Simulation summary

In the lab, ZrLi2TeO6 (R3) shows a band gap of 4.06 eV. Calculations on ZrLi$_{2}$TeO$_{6}$ (space group R3) with revTPSS yield a calculated E$_{g}$ of 3.2 eV.
Experimentally, unstrained SiC (3C, F-43m) has a band gap of 2.39 eV (298 K). With GW (G0W0 from PBE), we obtain for zincblende carborundum (+2.4% uniaxial strain along [110]) a calculated E$_{g}$ of 2.0 eV.